| formula | case | method | remark | result |
|---|---|---|---|---|
| dimerized silicon (100)-(2×1) with one Si–H bond per dimer atom | reaction Si-H* + GeBr4 → Si-GeBr3* + HBr (ligand exchange on a hydrogen-ended surface), 1.18 nm² cell | transition-state theory on HSE06-D3(BJ)//r2SCAN+rVV10 | not checked against measurements | base-10 logarithm of the forward reaction rate constant (s⁻¹) from the adsorbed complex at 300 °C 0.6; base-10 logarithm of the forward reaction rate constant (s⁻¹) from the adsorbed complex at 400 °C 2.6 |
| amorphous SiO2 with 4.1 OH per nm² | reaction O-H* + O-B(OH)2* → (O)2B(OH)* + H2O (condensation; following O-H* + BCl3 → O-BCl2* + HCl and then O-BCl2* + H2O → O-BCl(OH)* + HCl and then O-BCl(OH)* + H2O → O-B(OH)2* + HCl; the grafted B is bonded to one O of the surface), 1.45 nm² cell | transition-state theory on ωB97M-V//r2SCAN+rVV10 | not checked against measurements; one patch of a glass that a learned potential made | base-10 logarithm of the barrier-crossing rate constant in s⁻¹ at 100 °C 2.1; base-10 logarithm of the barrier-crossing rate constant in s⁻¹ at 200 °C 4.2; base-10 logarithm of the barrier-crossing rate constant in s⁻¹ at 300 °C 5.6; base-10 logarithm of the barrier-crossing rate constant in s⁻¹ at 400 °C 6.5 |
| F-terminated bixbyite In₂O₃(111) (3.4 F nm⁻²) | ligand transfer F* + SOCl2 → Cl* + SOFCl, which hands Cl to a top In atom (originally bonded to 3 O and 3 F), 1.78 nm² cell | transition-state theory on r2SCAN+rVV10 | this method missed its lab check on barriers; a higher saddle may lie on the way; the barrier may be largely the molecule's release from another site; the products lie above the transition state; the reagent may bind far more strongly at the surface's O | log10 of the surface reaction rate constant in s⁻¹ at 150 °C, from the adsorbed state -3.8; log10 of the surface reaction rate constant in s⁻¹ at 250 °C, from the adsorbed state -0.7; log10 of the surface reaction rate constant in s⁻¹ at 350 °C, from the adsorbed state 1.4 |
| Ti(0001) with 3.4 F/nm² on the terrace | etch step *TiF + *F → TiF2(g) (the Ti is an adatom, and takes F from the terrace), 1.19 nm² cell | transition-state theory on rev-vdW-DF2//r2SCAN+rVV10 | not checked against measurements; its electronic state is in doubt; r2SCAN+rVV10's magnetism here may be an artefact; the products lie above the transition state | log10 of the first-order rate constant k (s⁻¹) for crossing the barrier at 25 °C 3.9; log10 of the first-order rate constant k (s⁻¹) for crossing the barrier at 250 °C 7.8; log10 of the first-order rate constant k (s⁻¹) for crossing the barrier at 600 °C 9.9 |
| Cl-terminated Ge(001)-(2×1) except at the reaction site | reaction F* + H* → HF(g) (recombinative desorption) at the two atoms of one dimer (Ge-F and Ge-H), 2.56 nm² cell | transition-state theory on rev-vdW-DF2//r2SCAN+rVV10 | r2SCAN+rVV10 missed its lab check on barriers | base-10 logarithm of the barrier-crossing rate constant in s⁻¹ at 300 °C 0.7; base-10 logarithm of the barrier-crossing rate constant in s⁻¹ at 400 °C 2.5; base-10 logarithm of the barrier-crossing rate constant in s⁻¹ at 500 °C 3.9 |
| β-Si₃N₄(0001) with respective NH₂ and NH surface densities of 6.0 and 6.0 nm⁻² | reaction N-Zr(C5H5)(NMe2)2* + NH3 + NH3 → N-Zr(C5H5)(NH2)(NMe2)* + HNMe2 + NH3 (co-reactant's ligand exchange; following N-H* + ZrCp(NMe2)3 → N-Zr(C5H5)(NMe2)2* + HNMe2; the grafted Zr is bonded to one NH of the surface), 1.50 nm² cell | transition-state theory on rev-vdW-DF2//r2SCAN+rVV10 | r2SCAN+rVV10 missed its lab check on barriers; the products lie above the transition state | base-10 logarithm of the forward reaction rate constant (s⁻¹) from the adsorbed complex at 100 °C 4.0; base-10 logarithm of the forward reaction rate constant (s⁻¹) from the adsorbed complex at 200 °C 5.6; base-10 logarithm of the forward reaction rate constant (s⁻¹) from the adsorbed complex at 300 °C 6.6; base-10 logarithm of the forward reaction rate constant (s⁻¹) from the adsorbed complex at 400 °C 7.3 |